Simulation summary

Within LDA, polar orthorhombic (Pca21) HfO2 with Mo on 12.5% of the cation sites and compensating vacancies on 6.25% of the cation sites (stress-free, one quasi-random Hf26Mo4O64 cell, uniform polarization reversal with oxygen crossing the cation planes, through Pbcm) (remark: not checked against measurements) is found to have a polarization reversal barrier of 126.3 meV per formula unit, a total energy change on polarization reversal with the dopant configuration frozen of 2.5 meV per formula unit and a half the switched polarization along c of 72.7 μC/cm².

Within rev-vdW-DF2, Al(C2H5)Cp adsorbed on Al/Rh-terminated RhAl(110) (remark: this method missed its lab check) is found to have an E_f [reference phases: Al(s), CH4(g), H2(g)] of 4.63 eV.

one additional O atom incorporated in an amorphous Ru37Ta37N26 matrix (lowest-energy site, averaged over cells) was studied in r2SCAN (remark: a learned potential made the glass), where its distance from O to the nearest host atom equals 2.02 Å and its coordination number of O equals 3.7.

the gas-phase dissociative electron attachment e⁻ + Si2HCl5 → SiHCl2SiCl2⁻ + Cl (parent molecule: pentachlorodisilane) was studied in r2SCAN-D4//ωB97X-D3(BJ) (remark: not checked against measurements), where its 0 K thermochemical limit for the reaction equals 1.70 eV.

The reaction O-Zr(C5H5)(NMe2)2* + H2O → O-Zr(C5H5)(NMe2)(OH)* + HNMe2 (co-reactant's ligand exchange; following O-H* + ZrCp(NMe2)3 → O-Zr(C5H5)(NMe2)2* + HNMe2; the grafted Zr is bonded to two O of the surface) on hydroxylated monoclinic ZrO2(-111), with 4.5 bridging OH per nm² (1.33 nm² cell) was studied in HSE06-D3(BJ)//r2SCAN+rVV10 (remark: not checked against measurements; includes a rearrangement after desorption), where its product desorption energy equals -0.85 eV.

Within LAK on r2SCAN geometries, an O atom (bonded to 2 In and 2 Zn; 3.70 Å from the defect) at interstitial H (charge -1; as a hydroxyl; nearest metals Zn at 2.4 Å, Zn at 2.5 Å, Ga at 2.5 Å, Ga at 2.8 Å and In at 3.2 Å) in In-Ga-Zn oxide (amorphous, 1:1:4 metal atomic ratio) (remark: such values missed their lab check; a learned potential made the glass; it may ionize in a larger cell; metals trap two of the electrons, and in HSE06 such forms are almost never as stable as charge +1; includes a lasting rearrangement of the glass; the sign means little, as η is near 1) is found to have a ¹⁷O quadrupolar coupling constant C_Q of -2.24 MHz.

Within r2SCAN, an In atom (neighbours O at 2.05, 2.14, 2.26 and 2.33 Å; nearest metal Zn at 2.76 Å; 2.83 Å from the defect) with the most spin in its sphere at an O vacancy holding one H (charge 0; as H on metal; the missing O was bonded to 3 In and 1 Zn; nearest metals Zn at 1.9 Å, In at 2.5 Å, Zn at 2.6 Å, In at 2.6 Å and In at 2.8 Å) in In-Ga-Zn oxide (amorphous, 5:1:6 metal atomic ratio) (remark: a learned potential made the glass; the structure isn't a minimum in HSE06; it may ionize in a larger cell; this form is never the stable one in HSE06) is found to have a local s spin magnetization inside the PAW sphere of 0.089 electrons, a p-orbital spin population in the atom's PAW sphere of 0.036 electrons and a d-orbital spin population in the atom's PAW sphere of 0.005 electrons.

The reaction HfCl4 → HfCl3* + Cl* (dissociative adsorption) on W(110) surface, no adsorbates or surface termination groups (1.13 nm² supercell) was studied in transition-state theory on r2SCAN+rVV10 (remark: this method missed its lab check on barriers; a lower path may exist), where its base-10 logarithm of the rate constant (s⁻¹) at 100 °C, with the adsorbed state as the initial state equals 11.3, its base-10 logarithm of the rate constant (s⁻¹) at 200 °C, with the adsorbed state as the initial state equals 11.5, its base-10 logarithm of the rate constant (s⁻¹) at 300 °C, with the adsorbed state as the initial state equals 11.6 and its base-10 logarithm of the rate constant (s⁻¹) at 400 °C, with the adsorbed state as the initial state equals 11.7.